{"formula": "polar orthorhombic (space group No. 29) Hf0.5Zr0.5O2 with Ge on 3.12% of cation sites and uncompensated V_O on 1.56% of the O sublattice", "case": "unstressed, disorder represented by a single Zr16Hf15GeO63 quasirandom cell", "xc": "DFT (LDA)", "remark": "not checked against measurements", "calculated band gap E_g (counting any defect levels) [eV]": 2.59}
{"formula": "tetragonal (P42/nmc) phase of Hf0.5Zr0.5O2 doped with Pb on 6.25% of cation sites, with 3.12% of the O sites vacant for charge compensation", "case": "unstressed, disorder represented by a single Hf15Zr15Pb2O62 quasirandom cell", "xc": "hybrid DFT (HSE06)", "remark": "not checked against measurements; the tetragonal cell is distorted, and is tetragonal only on average", "calculated band gap E_g (counting any defect levels) [eV]": 4.46}
{"formula": "P21/c-phase ZrO2 with 6.25% of the cation sites taken by Gd and 3.12% of the anion sites taken by F", "case": "unstressed, disorder represented by a single Zr30Gd2O62F2 quasirandom cell", "xc": "DFT (r2SCAN)", "remark": "not checked against measurements; 4f levels left out", "calculated band gap E_g (counting any defect levels) [eV]": 4.25}
{"formula": "tetragonal (P42/nmc) HfO2 co-doped with 6.25 at.% La and 6.25 at.% Ta (cation basis)", "case": "0% biaxial strain relative to the polar phase's (001) plane, lowest-energy orientation for this phase, one Hf28La2Ta2O64 SQS cell", "xc": "r2SCAN+rVV10", "remark": "not checked against measurements; the tetragonal cell is distorted, and is tetragonal only on average", "calculated band gap E_g (counting any defect levels) [eV]": 4.42}
{"formula": "Sn-doped tetragonal ZrO2 (P42/nmc) with 6.25% of the cation sites substituted", "case": "unstressed, disorder represented by a single Zr30Sn2O64 quasirandom cell", "xc": "HSE06 on r2SCAN+rVV10 geometries", "remark": "not checked against measurements", "calculated band gap E_g (counting any defect levels) [eV]": 5.71}
{"formula": "nonpolar Pbcn phase of HfO2 with 6.25% of the cations replaced by La, 6.25% by Al and 3.12% of the O atoms removed for charge neutrality", "case": "unstressed, disorder represented by a single Hf28La2Al2O62 quasirandom cell", "xc": "r2SCAN+rVV10", "remark": "not checked against measurements", "calculated band gap E_g (counting any defect levels) [eV]": 4.52}
{"formula": "polar orthorhombic (space group No. 29) ZrO2 co-substituted with Y (6.25% of cation sites) and Ce (3.12% of cation sites) plus compensating O-site vacancies (1.56% of O sites)", "case": "unstressed, disorder represented by a single Zr29Y2CeO63 quasirandom cell", "xc": "HSE06 on r2SCAN+rVV10 geometries", "remark": "not checked against measurements", "calculated band gap E_g (counting any defect levels) [eV]": 3.58}
{"formula": "vacancy-compensated Mg-substituted B1-Al0.67Sc0.33N (dopant cation fraction 18.8%, 6.25% of N sites empty)", "case": "unstressed, disorder represented by a single Al23Sc16Mg9N45 quasirandom cell", "xc": "HSE06 on r2SCAN+rVV10 geometries", "remark": "this method missed its lab check", "calculated band gap E_g (counting any defect levels) [eV]": 1.87}
{"formula": "HfO2, polar orthorhombic phase (Pca21)", "case": "+3% biaxially strained (111) film, homogeneous polarization reversal, O ions traversing the metal planes, Pbcm path", "xc": "HSE06 on r2SCAN+rVV10 geometries", "calculated band gap E_g (at the transition state) [eV]": 5.72}
{"formula": "ferroelectric Pca21-phase Hf0.75Zr0.25O2 with uncompensated V_O (1.56% of O sites)", "case": "unstressed, disorder represented by a single Hf24Zr8O63 quasirandom cell", "xc": "DFT (r2SCAN)", "remark": "not checked against measurements", "calculated band gap E_g (counting any defect levels) [eV]": 1.76}
{"formula": "Sc-doped wurtzite GaN with Sc on 16.7% of cation sites", "case": "(0001) film, +2% biaxial strain, Ga40Sc8N48 SQS cell, homogeneous polarization switching via the h-BN-like structure", "xc": "HSE06 on r2SCAN+rVV10 geometries", "calculated band gap E_g (at the transition state) [eV]": 2.96}
{"formula": "tetragonal (P42/nmc) phase of ZrO2 doped with Al on 6.25% of cation sites, with 1.56% of the O sites vacant for charge compensation", "case": "-2% biaxial strain relative to the polar phase's (111) plane, lowest-energy orientation for this phase, one Zr30Al2O63 SQS cell", "xc": "DFT (r2SCAN)", "remark": "not checked against measurements; the tetragonal cell has distorted in this method", "calculated band gap E_g (counting any defect levels) [eV]": 4.25}
{"formula": "La-doped wurtzite GaN with La on 8.33% of cation sites", "case": "film orientation (0001), -2% biaxial strain, Ga44La4N48 simulation cell, one quasi-random structure", "xc": "DFT (PBEsol)", "remark": "the same calculation in HSE06 missed its lab check", "calculated band gap E_g (counting any defect levels) [eV]": 1.49}
{"formula": "monoclinic (P21/c) HfO2 with Ce on 6.25% of the cation sites", "case": "clamped to the polar phase's (001) plane at -2% biaxial strain, in its own lowest orientation, one quasi-random Hf30Ce2O64 cell", "xc": "DFT (r2SCAN)", "remark": "not checked against measurements", "calculated band gap E_g (counting any defect levels) [eV]": 2.60}
{"formula": "α-In2Se3 homobilayer in the AcBbA BcCaB configuration with both tetrahedrally coordinated sides at the interface", "case": "biaxially strained by -2%, stacking written from the bottom layer up, anion sites capitalized", "xc": "HSE06 on r2SCAN+rVV10 geometries", "remark": "not checked against measurements; a layer's own planes slip at some shifts, so it may keep its form only by symmetry", "calculated band gap E_g [eV]": 1.32}
{"formula": "wurtzite GaN with Ca on 16.7% of the cation sites and Si on 16.7% of the cation sites", "case": "(0001) film at -2% biaxial strain, one quasi-random Ga32Ca8Si8N48 cell", "xc": "DFT (r2SCAN)", "remark": "the same calculation in HSE06 missed its lab check", "calculated band gap E_g (counting any defect levels) [eV]": 1.87}